formula  space group  system  theory  remark  result
orthorhombic Ba4 Bi2 Ca1 N2 Sr1  Cmmm, #65  -  DFT (r2SCAN)  -  calculated density 5.904 g/cm^3; average nearest-neighbor distance ⟨d_NN⟩ 2.866 Å; average distance between Sr and its 2 nearest neighbours 2.698 Å; average distance between Ca and its 2 nearest neighbours 2.438 Å
orthorhombic C2 Ge1 Si9  Pmm2, #25  Pb substituting for Si (PbSi) (site 2 of 9), 1 in 36  DFT (r2SCAN)  -  ΔE_sub 2.24 eV
Te1 Zr3  -  (110) slab, about 10 Å thick, with Se for the outermost Te  DFT (r2SCAN)  -  work function φ 3.63 eV
orthorhombic Al7 As8 In1  Pmm2, #25  Zn substituting for In (ZnIn), 1 in 4  DFT (PBEsol)  -  calculated widest gap in the density of states around E_F 1.181 eV; calculated E_gap (HOMO-LUMO) 0.000 eV
tetragonal Ba1 Pt2 Zn4  P4₂/mnm, #136  Pd substituting for Pt (PdPt), 1 in 8  PET-OMAD-S (machine-learned potential)  -  ΔE_sub 0.24 eV
Ca2NH  R-3m  (11-20) surface, 3.5 Å film  hybrid DFT (HSE06)  -  E_surf 0.97 J/m2
ZrFe2Si  Fm-3m  neutral Fe-on-Si antisite, 32-atom cell  AM05  doubtful: the moment doesn't fit the electron count, so bands are partly filled on this k-mesh  cell spin magnetic moment 4.881 μ_B; maximum local spin moment 2.929 μ_B
PtNi8  I4/mmm  (100) surface, 11.2 Å film  DFT (PBEsol)  -  average nearest-neighbor distance ⟨d_NN⟩ 2.410 Å; z_max − z_min of the slab's atomic positions 9.767 Å; minimum distance between any two atoms 2.334 Å
tetragonal Ge1 Hf4 Ni1  I422, #97  neutral Hf-on-Ni antisite (HfNi), 24-atom cell  DFT (LDA)  -  electronic density of states near the Fermi level (within about 0.4 eV) 1.036 states/eV per atom
monoclinic Hf1 In2 Se3  P2₁/m, #11  -  rVV10  -  unit-cell parameter a 8.194 Å; unit cell dimension b 3.915 Å; c-axis lattice parameter 10.70 Å
monoclinic Al4 As3 In1 P2  Cm, #8  (010) face, 6.0 Å film  hybrid DFT (HSE06)  -  E_vac − E_VBM 5.88 eV
trigonal Ba2 Sr7  P3̄m1, #164  neutral Sr vacancy (VSr) (next to 3 Ba and 5 Sr), 36-atom cell  DFT (r2SCAN)  -  electronic density of states near the Fermi level (within about 0.4 eV) 1.457 states/eV per atom
orthorhombic Cl3 I1 Pd1 Rb2  Amm2, #38  neutral Cl vacancy (VCl) (site 1 of 2), 28-atom cell  DFT (LDA)  -  cell spin magnetic moment 1 μ_B; maximum local spin moment 0.560 μ_B
SrRhSn  P4/nmm  -  DFT (r2SCAN)  -  unit-cell parameter a 4.542 Å; c-axis lattice parameter 7.516 Å; calculated density 6.625 g/cm^3; average nearest-neighbor distance ⟨d_NN⟩ 2.879 Å; minimum distance between any two atoms 2.680 Å
monoclinic La2 Ni2 O5  C2/c, #15  -  hybrid DFT (HSE06)  -  formation enthalpy -2.54 eV per atom
tetragonal Ir1 Ta4  I4/m, #87  (100) face, 7.1 Å film  DFT (r2SCAN)  -  electronic density of states near the Fermi level (within about 0.2 eV) 0.846 states/eV per atom